La4YSi2O12 (space group Cm) was studied in DFT-r2SCAN, where its D_calc equals 5.612 g/cm^3, its mean NN distance equals 2.052 angstrom, its cell parameter a equals 12.60 angstrom, its b equals 5.755 angstrom, its c equals 7.650 angstrom and its conventional unit cell angle β equals 107.8 deg. Within DFT-r2SCAN, rhombohedral CsInO₂ (space group No. 160) is found to have a D_calc of 6.761 g/cm^3, a mean NN distance of 2.437 angstrom, a cell parameter a of 3.418 angstrom, a c of 20.37 angstrom and an average Cs-site bond length (6 nearest neighbors) of 3.025 angstrom. Within DFT-r2SCAN, hexagonal HfRhP (space group No. 189) is found to have a D_calc of 11.49 g/cm^3, a mean NN distance of 2.504 angstrom, a cell parameter a of 6.451 angstrom, a c of 3.757 angstrom and an average Hf-site bond length (11 nearest neighbors) of 2.826 angstrom. Within DFT-r2SCAN, triclinic Ag₂Pd₂AuSn (space group No. 1) is found to have a D_calc of 12.07 g/cm^3, a mean NN distance of 2.808 angstrom, a cell parameter a of 4.957 angstrom, a b of 4.969 angstrom, a c of 5.430 angstrom and an average distance from Ag to its 12 nearest neighbors of 2.894 angstrom. tetragonal Ti₂Ir (space group No. 140) was studied in DFT-r2SCAN, where its D_calc equals 9.409 g/cm^3, its mean NN distance equals 2.630 angstrom, its cell parameter a equals 6.066 angstrom, its c equals 5.525 angstrom and its average Ti-site bond length (15 nearest neighbors) equals 3.082 angstrom. rhombohedral Mg₂LaNbO₆ (space group No. 146) was studied in DFT-r2SCAN, where its D_calc equals 5.216 g/cm^3, its mean NN distance equals 2.020 angstrom, its cell parameter a equals 5.389 angstrom, its c equals 14.30 angstrom and its average La-site bond length (6 nearest neighbors) equals 2.490 angstrom. Within DFT-r2SCAN, trigonal B₃P₂Bi (space group No. 156) is found to have a D_calc of 5.817 g/cm^3, a mean NN distance of 2.028 angstrom, a cell parameter a of 3.434 angstrom, a c of 16.96 angstrom and an average Bi-site bond length (4 nearest neighbors) of 2.255 angstrom. trigonal CdPbSeTe (space group No. 156) was studied in r2SCAN+D3(BJ), where its D_calc equals 6.459 g/cm^3, its mean NN distance equals 2.804 angstrom, its cell parameter a equals 4.363 angstrom, its c equals 16.41 angstrom and its mean first-shell distance at the Pb site equals 2.937 angstrom. orthorhombic MoWIrNi (space group No. 69) was studied in DFT-r2SCAN, where its D_calc equals 15.75 g/cm^3, its mean NN distance equals 2.630 angstrom, its cell parameter a equals 5.426 angstrom, its b equals 7.751 angstrom, its c equals 10.64 angstrom and its average distance from Mo to its 12 nearest neighbors equals 2.704 angstrom. cubic MgZrNi₄ (space group No. 216) was studied in DFT-r2SCAN, where its D_calc equals 7.390 g/cm^3, its mean NN distance equals 2.533 angstrom, its cell parameter a equals 6.803 angstrom and its average Zr-site bond length (16 nearest neighbors) equals 2.853 angstrom. Within DFT-PBEsol, Ca2MgPd2 (space group Immm) is found to have a D_calc of 4.779 g/cm^3, a mean NN distance of 2.813 angstrom, a cell parameter a of 4.304 angstrom, a b of 5.828 angstrom, a c of 8.790 angstrom and an average Pd-site bond length (3 nearest neighbors) of 2.679 angstrom. Within DFT-r2SCAN, hexagonal Cr₂N is found to have a D_calc of 6.896 g/cm^3, a mean NN distance of 1.907 angstrom, a cell parameter a of 4.743 angstrom, a c of 4.376 angstrom and an average Cr-site bond length (3 nearest neighbors) of 1.920 angstrom. When Cr2N (P-31m) is measured, the density is 6.51 g/cm³ (hexagonal, theoretical) and a = 4.818, c = 4.49 Å (hexagonal). Within r2SCAN+D3(BJ), monoclinic Bi₂SeSTe (space group No. 8) is found to have a D_calc of 7.312 g/cm^3, a mean NN distance of 2.888 angstrom, an average distance from Se to its 3 nearest neighbors of 2.856 angstrom and an average distance from S to its 3 nearest neighbors of 2.759 angstrom. Within DFT-r2SCAN, monoclinic Cd₂SnHgS₂Te₂ (space group No. 8) is found to have a D_calc of 5.753 g/cm^3, a mean NN distance of 2.643 angstrom, a cell parameter a of 13.66 angstrom, a b of 4.657 angstrom, a c of 8.011 angstrom and a conventional unit cell angle β of 102.1 deg. Within DFT-PBEsol, tetragonal Nb₂Pt₃ (space group No. 139) is found to have a D_calc of 16.34 g/cm^3, a mean NN distance of 2.777 angstrom, a cell parameter a of 2.787 angstrom, a c of 20.18 angstrom and an average Nb-site bond length (12 nearest neighbors) of 2.799 angstrom. Within DFT-PBEsol, rhombohedral HgCdSTe (space group No. 160) is found to have a D_calc of 6.642 g/cm^3, a mean NN distance of 2.598 angstrom, a cell parameter a of 4.368 angstrom, a c of 21.45 angstrom and an average Hg-site bond length (4 nearest neighbors) of 2.669 angstrom. Within DFT-HSE06, tetragonal LiNaO (space group No. 129) is found to have a D_calc of 2.065 g/cm^3, a mean NN distance of 1.929 angstrom, a cell parameter a of 3.699 angstrom, a c of 5.397 angstrom and a mean first-shell distance at the Li site of 1.753 angstrom. trigonal TaNbTi₂C₂ (space group No. 156) was studied in DFT-r2SCAN, where its D_calc equals 8.087 g/cm^3, its mean NN distance equals 2.152 angstrom, its cell parameter a equals 3.079 angstrom, its c equals 9.847 angstrom and its average Ti-site bond length (3 nearest neighbors) equals 2.137 angstrom. Within DFT-r2SCAN, tetragonal Ba₄LiZn (space group No. 123) is found to have a D_calc of 3.656 g/cm^3, a mean NN distance of 3.655 angstrom, a cell parameter a of 4.241 angstrom, a c of 15.69 angstrom and an average Li-site bond length (8 nearest neighbors) of 3.770 angstrom. Within DFT-r2SCAN, tetragonal LiBa₂NS (space group No. 123) is found to have a D_calc of 4.526 g/cm^3, a mean NN distance of 2.575 angstrom, a cell parameter a of 5.480 angstrom, a c of 4.003 angstrom and an average Ba-site bond length (2 nearest neighbors) of 2.740 angstrom. Within DFT-r2SCAN, cubic Rh₂CuGa (space group No. 225) is found to have a D_calc of 10.77 g/cm^3, a mean NN distance of 2.570 angstrom, a cell parameter a of 5.936 angstrom and an average Ga-site bond length (8 nearest neighbors) of 2.570 angstrom. Within DFT-r2SCAN, cubic Ni₆In₂C (space group No. 225) is found to have a D_calc of 9.277 g/cm^3, a mean NN distance of 2.066 angstrom, a cell parameter a of 7.519 angstrom and an average In-site bond length (12 nearest neighbors) of 2.659 angstrom. Within DFT-r2SCAN, beta-NbH is found to have a D_calc of 7.514 g/cm^3, a mean NN distance of 1.931 angstrom, a cell parameter a of 3.501 angstrom, a b of 4.823 angstrom, a c of 4.916 angstrom and an average Nb-site bond length (4 nearest neighbors) of 1.931 angstrom. Experiment gives NbH (phase not stated) a density of 7.6 g/cm³. Within DFT-r2SCAN, cubic Ag₃Pd (space group No. 221) is found to have a D_calc of 10.76 g/cm^3, a mean NN distance of 2.863 angstrom, a cell parameter a of 4.049 angstrom and an average Pd-site bond length (12 nearest neighbors) of 2.863 angstrom.